compound  space group  system  functional  result
zirconium copper germanide (Zr2CuGe)  P4/mmm  -  MACE-MPA-0 (machine-learned potential)  shear modulus (VRH average) 35.73 GPa; Young's modulus E in the Hill approximation 96.39 GPa; elastic stiffness constant C11 134.0 GPa; elastic stiffness constant C12 83.67 GPa; elastic stiffness constant C13 90.87 GPa; elastic stiffness constant C33 165.0 GPa
baddeleyite (ZrO2)  -  -  r²SCAN  minimum pair distance r_min around Zr sites 2.054 Å
La2NiZn  Amm2  -1.5% biaxial strain in the (001) plane  HSE  electronic density of states near the Fermi level (within about 0.2 eV) 0.714 states/eV per atom; ⟨vF⟩ 2.513 10⁵ m/s; total energy per atom referenced to zero strain 1.914 meV atom⁻¹; avg. in-plane stress (+ = tension) -0.756 GPa
TiAlNb2O8  C222  -  HSE  bulk modulus B 199 GPa